First-principles data

We ran DFT-r2SCAN on chalcopyrite copper indium diselenide (space group I-42d) (ε_[110] = -1.6%, uniaxial) and found that its strain energy per atom is 1.283 meV/atom and its uniaxial stress (tension positive) is -1.052 GPa.
When B1 Ga2 In1 P1 Sb3 (space group Cm) (+2% biaxial strain parallel to (010), zero out-of-plane strain) is calculated with DFT-r2SCAN, the strain energy per atom is 8.827 meV/atom and the average in-plane normal stress (+ tensile, − compressive) is 2.642 GPa.
When As1 P1 Ru4 Si2 Sr2 (space group Amm2) (ε_[010] = -3%, uniaxial) is calculated with r2SCAN+D3(BJ) (remark: doubtful), the strain energy per atom is 13.46 meV/atom.
We ran r2SCAN+SOC on wurtzite indium antimonide (shear strain of +3.6% between the [1-100] and [0001] directions) and found that its strain energy per atom is 2.490 meV/atom and its shear stress is 0.633 GPa.